Simulation summary

Within transition-state theory on rev-vdW-DF2//r²SCAN+rVV10, the etch step (*O)2SiF2 + H2S(g) → (*O)SiF2(SH) + *OH (H2S breaking the Si-O back bond; once the site has reacted with 1 HF) on α-cristobalite SiO2(101) with 4.9 single silanols per nm² (1.63 nm² cell) (remark: r2SCAN+rVV10 missed its lab check on barriers; a higher saddle may lie on the way) is found to have a log10 of the elementary-step rate per free surface site in s⁻¹ from the gas at p = 1 Torr and T = 25 °C of -18.0, a log10 of the elementary-step rate per free surface site in s⁻¹ from the gas at p = 1 Torr and T = 250 °C of -9.6, a log10 of the elementary-step rate per free surface site in s⁻¹ from the gas at p = 1 Torr and T = 600 °C of -4.9, a log₁₀[k(25 °C)/s⁻¹] for reaction from the adsorbed complex of -15.3, a log₁₀[k(250 °C)/s⁻¹] for reaction from the adsorbed complex of -3.9 and a log₁₀[k(600 °C)/s⁻¹] for reaction from the adsorbed complex of 2.2.
Within DFT (r2SCAN), S replacing O neighboring F replacing O in zincite (OZn) (charge +1, atom: Zn with 2 O at 1.91 Å, 1 F at 2.17 Å and 1 S at 2.22 Å, 2.2 Å from the defect) is found to have a net Bader charge on Zn in the ground state of 1.20 e and a defect-induced change in the Bader charge on zinc of -0.07 e.